Simulation summary

Compound; Case; Theory; Remark; Transition level above valence band of monolayer MoS2 (0/-1) [eV]
a Mo vacancy near the interface of amorphous SiO2 on monolayer MoS2; 3.1 Å into the monolayer MoS2 from interface 2, at a site bonded to 6 S; TASK; "one site in one model; includes a wider rearrangement of the stack; the carrier is trapped on other atoms nearby; not converged with the cell's size; the same calculation in HSE06 missed its lab check"; 0.84
S vacancy decorated with 2 F atoms in the interfacial region of amorphous Al₂O₃ on monolayer MoS₂; 1.5 Å into the monolayer MoS2 from interface 1; HSE06+D3(BJ); "one site in one model; includes a wider rearrangement of the stack; its depth differs with its charge; this method missed its lab check"; 1.33